crystal, system, functional, remark, σ_surf along the 7.86 Å cell vector (tension-positive convention) [N/m], surface stress component perpendicular to the 7.86 Å axis (positive in tension) [N/m], magnitude of the surface shear stress along the 7.86 Å cell edge [N/m]
"P-3m1 hexagonal La2O3 (01-11) film, free-standing, 6 cation layers", "p(2×1), 2 peroxide-forming O adatoms on each face per 55 Å² cell, hkl on a = 3.9, b = 3.9, c = 6.1 Å", r2SCAN+rVV10, not checked against measurements, 1.32, 0.62, 0.00